Calculated properties

formula & symmetry & method & remark & computed absorption onset relative to the band gap [eV] & photon energy at which the direct absorption coefficient reaches 10 μm⁻¹ [eV] & direct absorption coefficient at 589 nm [per μm] & ideal solar conversion efficiency of a 0.5 micron thick PV cell without phonon-assisted absorption [%] \\
\hline
K4Zn2SnSi & Amm2 & r2SCAN shifted to the HSE06 gap & - & 0.38 & 1.90 & 28 & 16.8 \\
MgSr2As2 & Ibam, orthorhombic & r2SCAN+rVV10 shifted to the HSE06 gap & - & 0.07 & 2.66 & 1.7 & 22.0 \\
MnCu2BaCl8 & C2/m, monoclinic & r2SCAN+U+rVV10 shifted to the HSE06 gap & - & 0.13 & 1.93 & 32 & 27.2 \\
Pb3As2Te2S4 & R-3m, rhombohedral & r2SCAN shifted to the HSE06 gap with spin–orbit coupling & - & 0.20 & 1.27 & 58 & 11.0 \\
NbTaScO6 & P4_2nm, tetragonal & r2SCAN shifted to the HSE06 gap & - & 0.11 & 2.36 & 3.3 & 25.7 \\
Cu2CoFe3P6O24 & R3, rhombohedral & r2SCAN+U shifted to the HSE06 gap & - & 0.04 & 1.17 & 18 & 31.3 \\
WMn2O5 & C2/c, monoclinic & r2SCAN+U shifted to the HSE06 gap & - & 0.22 & 3.03 & 0.00 & 7.9 \\
CeH2Cl6 & C2/c & r2SCAN+rVV10 shifted to the HSE06 gap & - & 0.04 & 2.94 & 0.00 & 8.0 \\
DyTbK2Te4 & P2/m, monoclinic & r2SCAN+rVV10 shifted to the HSE06 gap & 4f levels left out & 0.95 & 2.91 & 0.00 & 4.2 \\
Zn2Na2O3 & P2_1/c, monoclinic & r2SCAN shifted to the HSE06 gap & - & 0.05 & 3.57 & 0.00 & 7.4 \\
HgK2F5 & C2/c, monoclinic & r2SCAN shifted to the HSE06 gap & - & 0.07 & 2.21 & 0.78 & 17.9 \\
ScCuSrSe2S & Cmcm, orthorhombic & r2SCAN shifted to the HSE06 gap & - & 0.47 & 3.00 & 1.1 & 14.2 \\